| crystal | space group | functional | result |
|---|---|---|---|
| Au7Al2Sn2 | P-1 | DFT (r2SCAN) | Au 5d orbital occupancy per atom 9.7; EF-referenced center of mass of the occupied Au 5d partial DOS -4.98 eV; Al 3p orbital occupancy per atom 2.4; EF-referenced center of mass of the occupied Al 3p partial DOS -4.36 eV; Sn 5s orbital occupancy per atom 1.7; EF-referenced center of mass of the occupied Sn 5s partial DOS -6.90 eV |
| ZrRh2Pt8 | C2/m | DFT (r2SCAN) | average volume per atom 15.4 A^3/atom |
| SrLaPt4 | F-43m | DFT (r2SCAN) | lightness (L*) 80; a* (CIELAB colour) 5; b* 11; CIE 1976 a,b chroma 12 |
| C10H12Br8MnN6 | P-1 | r²SCAN+rVV10 | energy above the ground-state hull 159 meV per atom; E_coh per atom 4.27 eV atom⁻¹; ρ 2.73 g/cm3 |
| AgAu2Sn6 | C2/m | DFT (r2SCAN) | interband part of Im ε(ω) at a photon energy of 0.5 eV 83; interband part of Im ε(ω) at a photon energy of 0.75 eV 68; interband part of Im ε(ω) at a photon energy of 1 eV 70; interband part of Im ε(ω) at a photon energy of 1.25 eV 50; interband part of Im ε(ω) at a photon energy of 1.5 eV 45; interband part of Im ε(ω) at a photon energy of 2 eV 34 |
| Ba7SrAu3 | P3m1 | r²SCAN+rVV10 | formation energy -0.42 eV atom⁻¹ |
| Cs2K2ZnSb2 | R-3m | r²SCAN+rVV10 | theoretical smallest valence-to-conduction band separation at the same k-point 1.22 eV; theoretical band gap with SOC 1.06 eV |
| YScNi2Al | Imm2 | DFT (r2SCAN) | unscreened plasma frequency 3.86 eV; rms Fermi velocity ⟨v_F²⟩^(1/2) 4.15 ×10⁵ m/s; λ × ρ0 14.6 ×10⁻¹⁶ Ω m²; smallest principal plasma frequency 2.43 eV; Drude plasma energy (maximum over directions) 5.12 eV; product of bulk resistivity and mean free path (ρ0λ) along the optimal axis 9.67 ×10⁻¹⁶ Ω m² |
| CaRhF6 | R-3 | DFT (r2SCAN) | shear modulus 13.9 GPa; modulus of elasticity in tension 32.6 GPa; negative ratio of transverse to axial strain 0.17; ρ 3.66 g/cm3; bulk modulus 14.0 GPa; universal anisotropy index A^U 7.3 |
| K8As2Se | Immm | hybrid DFT (HSE06) | theoretical smallest valence-to-conduction band separation at the same k-point 1.12 eV; theoretical band gap with SOC 1.06 eV |
| Ca3RhAg2 | Cmmm | DFT (r2SCAN) | ⟨V_Bader⟩(Ca) 14.2 Å3; ⟨V_Bader⟩(Rh) 32.2 Å3; ⟨V_Bader⟩(Ag) 31.9 Å3 |
| ZrVAl | P4mm | DFT (r2SCAN) | product of resistivity and electron mean free path along the least favourable axis 47.2 ×10⁻¹⁶ Ω m²; transport spin polarisation 9 % |
| TlCuMnCl6 | C2 | r²SCAN+U+rVV10 | depth of the opposite-spin VBM below the overall VBM 0.21 eV; opposite-spin conduction band edge above the CBM 0.46 eV |
| Ca3Hf2ZrAs6 | C2/m | DFT (r2SCAN) | interband part of Im ε(ω) at a photon energy of 0.5 eV 1.8; interband part of Im ε(ω) at a photon energy of 0.75 eV 0.37; interband part of Im ε(ω) at a photon energy of 1 eV 3.3; interband part of Im ε(ω) at a photon energy of 1.25 eV 20; interband part of Im ε(ω) at a photon energy of 1.5 eV 21; interband part of Im ε(ω) at a photon energy of 2 eV 16 |
| Zn8GaAl2 | C2/m | DFT (r2SCAN) | EFG Vzz (Ga) 0.98 ×10²¹ V/m²; Ga quadrupolar asymmetry parameter ηQ 0.12; magnitude of the Ga quadrupole coupling constant 4.06 MHz; Ga NQR frequency ν_NQR (highest line) 2.03 MHz; EFG Vzz (Al) 0.35 ×10²¹ V/m²; Al quadrupolar asymmetry parameter ηQ 0.44 |
| Rb2K3IrO6 | C2/m | DFT (r2SCAN) | bulk modulus K 36 GPa |